Computed values

With DFT (r2SCAN), we obtain for AlCuGeS₄ (I4̄, tetragonal) a rms displacement at 298 K (Cu, c) of 0.123 Å, a rms displacement at 298 K (Cu, perpendicular to c) of 0.115 Å, a rms displacement at 298 K (Al, c) of 0.086 Å, a rms displacement at 298 K (Al, perpendicular to c) of 0.096 Å, a rms displacement at 298 K (Ge, c) of 0.086 Å and a rms displacement at 298 K (Ge, perpendicular to c) of 0.084 Å. Calculations on Al₅As₃S₃ (Pmm2, orthorhombic) with DFT (r2SCAN) yield a refractive indices for light polarised (along a) of 2.502, a refractive indices for light polarised (along b) of 2.417 and a refractive indices for light polarised (along c) of 2.476. With DFT (r2SCAN), we obtain for the 197Au Mössbauer spectrum of AuYSe₂ (P4̄2₁m, tetragonal) a quadrupole splitting (Au) of 1.05 mm/s, a field gradient Vzz (Au) of 9.87 ×10²¹ V/m² and a field gradient's asymmetry (Au) of 0.00. With DFT (r2SCAN), we obtain for PtCoMg₄La₂ (Amm2, orthorhombic) a spin wave stiffness of 674 meV Å² and an exchange stiffness of 1.9 pJ/m. Calculations on Mo on V's site in GaVO4 (C2/m) (in the growth that favours it most) with r2SCAN with HSE06 band edges (remark: further charges may be stable) yield a formation energy with Fermi level in mid gap of -0.68 eV. With r2SCAN+rVV10, we obtain for the 197Au Mössbauer spectrum of AuRhSb₆ (C2/m, monoclinic) a quadrupole splitting (Au) of 0.23 mm/s, a field gradient Vzz (Au) of 2.10 ×10²¹ V/m² and a field gradient's asymmetry (Au) of 0.46. Calculations on CrAg₂SrF₈ (P2/m, monoclinic) with DFT (r2SCAN) yield a mean field temperature of 107 K, a Curie Weiss temperature of 107 K, a magnon bandwidth of 40 meV, a spin wave stiffness of 165 meV Å² and an exchange stiffness of 0.78 pJ/m. Calculations on IrLa₄Te₂Se (P2/m, monoclinic) with r2SCAN+rVV10 yield a field gradient Vzz (Ir) of -43.9 ×10²¹ V/m², a field gradient's asymmetry (Ir) of 0.21, a quadrupole coupling size (Ir) of 866 MHz and a highest NQR line (Ir) of 436 MHz. Calculations on FrICl₂ (R3̄m, rhombohedral) with r2SCAN+rVV10 shifted to the HSE06 gap yield a Abbe number of 21. With DFT (r2SCAN), we obtain for Rh3PtSn4 (Pm) a field gradient Vzz (Pt) of -22.9 ×10²¹ V/m² and a field gradient's asymmetry (Pt) of 0.06. With r2SCAN+U, we obtain for FeCoLi₂O₄ (Imma, orthorhombic) a calculated least direct gap of 1.92 eV. With DFT (r2SCAN), we obtain for the 197Au Mössbauer spectrum of AuY₃C (Pnma, orthorhombic) a quadrupole splitting (Au) of -3.56 mm/s, a field gradient Vzz (Au) of -33.4 ×10²¹ V/m² and a field gradient's asymmetry (Au) of 0.14. With HSE06 + spin-orbit coupling, we obtain for holes in Sb2O(SO4)(TeO3) (P-1) a highest power factor over relaxation time (300 K) of 9.3 ×10¹⁰ W/(m K² s), a highest power factor over relaxation time (600 K) of 17 ×10¹⁰ W/(m K² s) and a highest power factor over relaxation time (900 K) of 21 ×10¹⁰ W/(m K² s). With DFT (r2SCAN), we obtain for the 197Au Mössbauer spectrum of In₃Au₂CuY₂Ca (Amm2, orthorhombic) a quadrupole splitting (Au) of 2.58 mm/s, a field gradient Vzz (Au) of 24.1 ×10²¹ V/m² and a field gradient's asymmetry (Au) of 0.24. With r2SCAN + spin-orbit coupling, we obtain for ZnCo₆Ti₅ (Immm, orthorhombic) a magnetic anisotropy constant of 0.016 MJ/m³, a magnetic anisotropy energy of 0.0026 meV per magnetic atom, a magnetic anisotropy field of 0.14 T, a magnetic hardness parameter of 0.48 and a bound on the energy product of 18 kJ/m³. With DFT (r2SCAN), we obtain for Al₅As₃Se₃ (Pmm2, orthorhombic) a rms displacement at 298 K (Se, a) of 0.114 Å, a rms displacement at 298 K (Se, b) of 0.097 Å and a rms displacement at 298 K (Se, c) of 0.101 Å. With r2SCAN + spin-orbit coupling, we obtain for Mg3VI8 (R-3m) an orbital moments (spins along [−0.42 0.42 1], V) of 0.017 μB and an orbital moments (spins along [110], V) of 0.017 μB. Calculations on MoGa₂O₆ (P4₂/mnm, tetragonal) with HSE06 + spin-orbit coupling yield a undoped conductivity over relaxation time (a, 900 K) of 1.6e-05 ×10¹⁸ per Ω m s and a undoped conductivity over relaxation time (c, 900 K) of 3.7e-05 ×10¹⁸ per Ω m s. With r2SCAN with HSE06 band edges, we obtain for titanium on the niobium site (Ti_Nb) in ordered LiTa₀.₂₅Nb₀.₇₅O₃ (R3, rhombohedral) (site 3a at 0 0 0.86) a unpaired electrons (charge +1) of 0.00. With r2SCAN+rVV10 with HSE06 band edges, we obtain for PbI2 on Sb2Te3 an electron barrier from the lower sheet into the upper of 0.116 eV. With r2SCAN+rVV10, we obtain for Na(110) on LiAlO2(100) (γ-LiAlO2 structure) a spacing of 1.80 Å. With DFT (r2SCAN), we obtain for PdSi₄P₄ (P1, triclinic) a rms displacement along one axis at 0 K (Pd) of 0.037 Å, a rms displacement along one axis at 0 K (Si) of 0.049 Å and a rms displacement along one axis at 0 K (P) of 0.047 Å. Calculations on a-Ti₀.₈Zr₀.₂O₂/SiGe₃ with DFT (r2SCAN) (remark: a learned potential made the glass; this method failed its lab check) yield an insulator density of 3.674 g/cm³ and an insulator's optical permittivity of 4.590. With DFT (r2SCAN), we obtain for LaScMg2 (P4/mmm) a Curie Weiss temperature of 12 K.